With SevenNet-0+D3(BJ) (machine-learned potential), we obtain for BiSbSe2Te (space group P2/m) a Hill shear modulus of 14.21 GPa, a Hill Young's modulus EH of 38.49 GPa and a Poisson's ratio from the Hill-averaged bulk and shear moduli of 0.355.

Calculations on SnZn2Mg2SiO8 (space group Imm2) with rigid-ion Morse (force field) yield a Hill shear modulus of 52.41 GPa, a Hill Young's modulus EH of 140.9 GPa, a maximum zone-centre vibrational frequency of the computational cell of 905.6 cm⁻¹, a ΔE_mix vs. Imma MgZnSiO4 and Imma MgZnSnO4 of 28.93 meV per atom, a Poisson's ratio from the Hill-averaged bulk and shear moduli of 0.344 and a longitudinal acoustic velocity (polycrystalline average) of 6.591 km/s.

Calculations on Zn6Se3Te2S (space group P1) with MACE-MPA-0 (machine-learned potential) yield a Hill shear modulus of 27.25 GPa, a Hill Young's modulus EH of 70.97 GPa, a maximum zone-centre vibrational frequency of the computational cell of 247.1 cm⁻¹, a ΔE_mix vs. P2 Zn2SeTe and P2 Zn2SeS of 11.79 meV per atom, a Poisson's ratio from the Hill-averaged bulk and shear moduli of 0.302 and a longitudinal acoustic velocity (polycrystalline average) of 4.144 km/s.

With DFT-PBEsol, we obtain for AlRu3Si2 (space group P-3m1) a Hill shear modulus of 126.4 GPa, a Hill Young's modulus EH of 326.8 GPa, a maximum zone-centre vibrational frequency of the computational cell of 356.5 cm⁻¹, a directionally averaged resistivity–mean free path product of 12.42 10⁻¹⁶ Ω m², a (ρλ)_ab of 12.48 10⁻¹⁶ Ω m² and a product of resistivity and electron mean free path along the c direction of 12.30 10⁻¹⁶ Ω m².

Calculations on Sn2Cd2AsP3 (space group C2) with PET-OMAD-S (machine-learned potential) yield a Hill shear modulus of 29.00 GPa, a Hill Young's modulus EH of 74.96 GPa, a maximum zone-centre vibrational frequency of the computational cell of 331.2 cm⁻¹, a ΔE_mix vs. I-42d CdSnP2 and I-42d CdSnAs2 of 1.670 meV per atom, a Poisson's ratio from the Hill-averaged bulk and shear moduli of 0.293 and a longitudinal acoustic velocity (polycrystalline average) of 4.412 km/s.

With MACE-MPA-0+D3(BJ) (machine-learned potential), we obtain for MoWSe3S (space group P3m1) a Hill shear modulus of 35.47 GPa, a Hill Young's modulus EH of 87.78 GPa, a ΔE_mix vs. P-6m2 WMoSe4 and P-6m2 WMoS4 of 19.15 meV per atom and a Poisson's ratio from the Hill-averaged bulk and shear moduli of 0.237.

Calculations on B2 AlSc (space group Pm-3m) with PET-OMat-S (machine-learned potential) yield a Hill shear modulus of 39.23 GPa, a Hill Young's modulus EH of 100.5 GPa, a stiffness matrix element C11 of 89.19 GPa, a stiffness matrix element C12 of 70.32 GPa, a stiffness matrix element C44 of 90.49 GPa and a Poisson's ratio from the Hill-averaged bulk and shear moduli of 0.281.

With DFT (r2SCAN), we obtain for Ga4AsPSb2 (space group Pm) a Hill shear modulus of 41.51 GPa, a Hill Young's modulus EH of 102.5 GPa, a maximum zone-centre vibrational frequency of the computational cell of 344.5 cm⁻¹, a ΔE_mix vs. Pmc21 Ga2AsSb and Pmc21 Ga2PSb of 2.280 meV per atom, a Poisson's ratio from the Hill-averaged bulk and shear moduli of 0.234 and an empirically predicted hardness HV of 6.268 GPa.